Computed values

HSE06 gives monoclinic BiMg4SbN6 (space group Cm) (remark: doubtful: it includes the strain energy of another functional's geometry) a ΔH_mix relative to Mg2SbN3 (Cmc21) and Mg2BiN3 (Cmc21) of 2.190 meV/atom.